Calculated properties

We ran DFT (LDA) on In2AgNi in P21/m, No. 11 and found that its mean density of states in a window of roughly ±0.2 eV centred on EF is 0.453 states/eV per atom.
When a two-dimensional crystal of SnHfTeS3 is calculated with DFT-PBEsol, the mean density of states in a window of roughly ±0.2 eV centred on EF is 0.163 states/eV per atom.